{"compound": "Au2Cu(001)", "space_group": "I4/mmm", "system": "slab thickness = 16.5 Å", "method": "AM05", "work function φ [eV]": 4.88}
{"compound": "Cs2CuAs", "space_group": "Cmcm", "method": "SCAN", "m_e* [mₑ]": 0.44}